First-principles data

## molybdenum in place of an zirconium atom in amorphous ZrB2, mean across local environments, one per site
r²SCAN results
remark: not checked against measurements; a learned potential made the glass
formation energy of the substitutional atom, bulk Mo and Zr references: 1.21 eV

## Cl substituting for one Pt atom at a depth of 4.6 Å in Pt(111)
BEEF-vdW on rescaled rev-vdW-DF2 geometries results
remark: the same calculation in rev-vdW-DF2 missed its lab check on pure metals
substitutional formation energy E_f (μ_Cl from gaseous HCl minus 1/2 H2, μ_Pt from bulk solid Pt): 3.38 eV

## As_Mo defect at a depth of 2.3 Å in Mo/Si-terminated tetragonal MoSi2(110), structural relaxation displaces arsenic from the site
RPBE on rescaled rev-vdW-DF2 geometries results
remark: the same calculation in rev-vdW-DF2 missed its lab check on pure metals; metastable, as a structure with a displaced host atom lies lower
substitutional incorporation energy (As source: gaseous AsH3 minus 3/2 H2, Mo sink: crystalline Mo): 3.71 eV
segregation energy E_seg with respect to the same type of site at a depth of 4.6 Å (negative if this site is favoured): -1.00 eV

## Ni in place of one Ta atom 3.3 Å below the Si-terminated TaSi2(10-12) surface
RPBE on rescaled rev-vdW-DF2 geometries results
remark: the same calculation in rev-vdW-DF2 missed its lab check on pure metals
substitutional incorporation energy of Ni from its ferromagnetic elemental solid, with the displaced Ta placed in solid Ta: 1.64 eV
segregation energy E_seg with respect to the same type of site at a depth of 4.2 Å (negative if this site is favoured): -0.63 eV

## Ge in place of one Ni atom 1.7 Å below the ferromagnetic Ni(100) surface
BEEF-vdW on rescaled rev-vdW-DF2 geometries results
remark: the same calculation in rev-vdW-DF2 missed its lab check on pure metals
substitution energy ΔE_sub (Ge source: solid Ge, Ni sink: bulk ferromagnetic Ni): -0.74 eV
segregation energy E_seg with respect to the same type of site at a depth of 5.2 Å (negative if this site is favoured): 0.08 eV

## W_Cu in Cu(100) (site depth 5.4 Å)
rev-vdW-DF2 results
remark: this method missed its lab check on pure metals
substitution energy of W for Cu relative to bulk W and bulk Cu: 2.01 eV

## Mg in place of one Rh atom 4.3 Å below the Al/Rh-terminated RhAl(110) surface
rev-vdW-DF2 results
remark: this method missed its lab check on pure metals
substitution energy of Mg for Rh relative to bulk Mg and bulk Rh: 2.70 eV

## Cu_Ru in RuAl(110) (Al/Ru-terminated, site depth 4.2 Å)
rev-vdW-DF2 results
remark: this method missed its lab check on pure metals
substitution energy of Cu for Ru relative to bulk Cu and bulk Ru: 0.33 eV

## P-substituted Ru(0001) (one host atom replaced in the top layer)
rev-vdW-DF2 results
remark: this method missed its lab check on pure metals
substitutional incorporation energy (P source: gaseous PH3 minus 3/2 H2, Ru sink: crystalline Ru): -1.70 eV
segregation energy E_seg with respect to the same type of site at a depth of 4.2 Å (negative if this site is favoured): -1.96 eV

## Sn_Co defect 4.3 Å beneath the Co/Si-terminated (100) surface of CoSi
r2SCAN+rVV10 on rescaled rev-vdW-DF2 geometries results
remark: the same calculation in rev-vdW-DF2 missed its lab check on pure metals; the slab may have a lower magnetic state; the clean slab may be magnetic
substitution energy (Sn taken from solid α-Sn, Co returned to ferromagnetic solid Co): 4.99 eV

## one tin atom incorporated on the iridium sublattice of IrSi at 0.6 Å below the silicon-terminated (011) face, off-site relaxation of Sn, indices for a cell with b < a < c
r2SCAN+rVV10 on rescaled rev-vdW-DF2 geometries results
remark: the same calculation in rev-vdW-DF2 missed its lab check on pure metals; metastable, as the impurity lies lower away from the site
E_f(Sn_Ir) with μ_Sn from solid α-Sn and μ_Ir from solid Ir: 0.38 eV

## Ta_Rh in Rh(100) (site depth 3.7 Å)
r2SCAN+rVV10 on rescaled rev-vdW-DF2 geometries results
remark: the same calculation in rev-vdW-DF2 missed its lab check on pure metals
substitution energy of Ta for Rh relative to bulk Ta and bulk Rh: -1.95 eV

## Mg substituting for one Si atom in the top layer of the Ni/Si-terminated NiSi(111) surface, indexed with b < a < c
RPBE on rescaled rev-vdW-DF2 geometries results
remark: the same calculation in rev-vdW-DF2 missed its lab check on pure metals
substitution energy of Mg for Si relative to bulk Mg and bulk Si: -0.18 eV
segregation energy E_seg with respect to the same type of site at a depth of 4.9 Å (negative if this site is favoured): -0.78 eV

## substitutional Al at the Si site 4.2 Å below the Ru/Si-terminated CsCl-type RuSi(110) surface
BEEF-vdW on rescaled rev-vdW-DF2 geometries results
remark: the same calculation in rev-vdW-DF2 missed its lab check on pure metals
substitution energy of Al for Si relative to bulk Al and bulk Si: -0.49 eV

## Rh on Ta's site in amorphous Cu50Ta50, mean over sites
RPBE on r2SCAN geometries results
remark: not checked against measurements; a learned potential made the glass; only 2 sites gave a value
formation energy of the substitutional atom, bulk Rh and Ta references: -0.78 eV

## C in place of one Si atom 5.1 Å below the Si/Ti-terminated Ti5Si3(0001) surface
BEEF-vdW on rescaled rev-vdW-DF2 geometries results
remark: the same calculation in rev-vdW-DF2 missed its lab check on pure metals
substitutional defect formation energy (μ_C from gaseous CH4 minus 2 H2, μ_Si from bulk solid Si): 3.09 eV

## Ge in place of one Co atom in the top plane of the ferromagnetic Co(0001) surface
BEEF-vdW on rescaled rev-vdW-DF2 geometries results
remark: the same calculation in rev-vdW-DF2 missed its lab check on pure metals
substitution energy ΔE_sub (Ge source: solid Ge, Co sink: bulk ferromagnetic Co): -1.16 eV
segregation energy E_seg with respect to the same type of site at a depth of 4.0 Å (negative if this site is favoured): -1.01 eV

## Si in place of one Mo atom 4.4 Å below the Mo(110) surface
r2SCAN+rVV10 on rescaled rev-vdW-DF2 geometries results
remark: the same calculation in rev-vdW-DF2 missed its lab check on pure metals
substitution energy of Si for Mo relative to bulk Si and bulk Mo: -0.49 eV

## N_Al defect 4.2 Å beneath the Al/Ni-terminated (110) surface of NiAl, structural relaxation displaces nitrogen from the site
RPBE on rescaled rev-vdW-DF2 geometries results
remark: the same calculation in rev-vdW-DF2 missed its lab check on pure metals
substitutional incorporation energy (N source: gaseous NH3 minus 3/2 H2, Al sink: crystalline Al): 4.58 eV

## indium in place of an tantalum atom in amorphous Ta36Si14N50, mean across local environments, one per site
PBEsol on r2SCAN geometries results
remark: not checked against measurements; a learned potential made the glass; only 1 site gave a value
formation energy of the substitutional atom, bulk In and Ta references: 2.71 eV

## Ge in place of one W atom 1.5 Å below the W(100) surface
RPBE on rescaled rev-vdW-DF2 geometries results
remark: the same calculation in rev-vdW-DF2 missed its lab check on pure metals
substitution energy of Ge for W relative to bulk Ge and bulk W: 1.19 eV
segregation energy E_seg with respect to the same type of site at a depth of 4.6 Å (negative if this site is favoured): -0.36 eV

## Zn_Al in CuAl2(001) (θ phase, Al termination, depth 4.7 Å)
rev-vdW-DF2 results
remark: this method missed its lab check on pure metals
substitution energy of Zn for Al relative to bulk Zn and bulk Al: 0.25 eV

## substitutional Pt at the W site 3.1 Å below the Si-terminated (112) surface of tetragonal WSi2
r2SCAN+rVV10 on rescaled rev-vdW-DF2 geometries results
remark: the same calculation in rev-vdW-DF2 missed its lab check on pure metals
substitution energy of Pt for W relative to bulk Pt and bulk W: 0.66 eV
segregation energy E_seg with respect to the same type of site at a depth of 5.1 Å (negative if this site is favoured): -0.50 eV

## substitutional Ru at a top-layer Si site of the Si-terminated ZrSi2(021) surface, axes c < a < b
rev-vdW-DF2 results
remark: this method missed its lab check on pure metals
substitution energy of Ru for Si relative to bulk Ru and bulk Si: 1.66 eV
segregation energy E_seg with respect to the same type of site at a depth of 5.6 Å (negative if this site is favoured): -0.13 eV